First-principles data

compound & theory & d$_{min}$ (film–substrate) [angstrom] & dipole-induced potential shift at the interface [eV] \\
\hline
Fm$\bar{3}$m Au(111)/Fm$\bar{3}$m Xe(111) junction & r2SCAN+rVV10 & 3.61 & 0.586 \\